First-principles data

According to MACE-MPA-0 (machine-learned potential), TiTaC2 (space group P4/mmm) ([100] axis strained uniaxially by +2%) has an elastic strain energy of 6.611 meV/atom and a uniaxial normal stress (compression negative) of 9.834 GPa. At the DFT-r2SCAN level, ordered W0.5Mo0.5Si2 (space group P2) ((001) biaxial strain, ε = +3%) (remark: doubtful: it includes the strain energy of another functional's geometry) shows an elastic strain energy of 22.56 meV/atom. At the PBE+D3(BJ) level, InSbSeTe2 (space group R3m) (-4.5% biaxial strain in the (0001) plane, other dimensions held) shows an elastic strain energy of 41.75 meV/atom and a mean in-plane stress σ∥ (positive = tensile) of -5.554 GPa. According to AM05, ordered BaZr0.5Ti0.5O3 (space group Pmm2) ((001) biaxial strain, ε = -0.75%) (remark: doubtful: it includes the strain energy of another functional's geometry) has an elastic strain energy of -2.688 meV/atom. At the PET-OMAD-S (machine-learned potential) level, RbW2O6 (space group Fd-3m) ((001) biaxial strain, ε = -0.8%) shows an elastic strain energy of 1.445 meV/atom and a mean in-plane stress σ∥ (positive = tensile) of -1.931 GPa. According to optB88-vdW, ZrRuN2 (space group R-3m) ([11-20] axis strained uniaxially by -1.5%) has an elastic strain energy of 3.380 meV/atom and a uniaxial normal stress (compression negative) of -6.669 GPa. At the SevenNet-l3i5 (machine-learned potential) level, SnSi5Ge6 (space group C2) ([010] axis strained uniaxially by +3%) shows an elastic strain energy of 4.722 meV/atom and a uniaxial normal stress (compression negative) of 2.227 GPa. According to DFT-PBE, Mg2CdZn3O6 (space group P3m1) ((11-20) biaxial strain, ε = +2%) has an elastic strain energy of 6.807 meV/atom and a mean in-plane stress σ∥ (positive = tensile) of 5.275 GPa.